DFT results

crystal, symmetry, case, theory, result
HgSnS, Cmcm, P = 1.5 GPa, LDA, density of states N(E) averaged over approximately EF ± 0.2 eV 0.141 states/eV per atom
Co2Ni7, P-31m, -, LDA+SOC, density of states N(E) averaged over approximately EF ± 0.2 eV 1.327 states/eV per atom; largest single-site spin moment (m_max) 1.592 Bohr magnetons; maximum on-site orbital magnetic moment (absolute value) 0.063 Bohr magnetons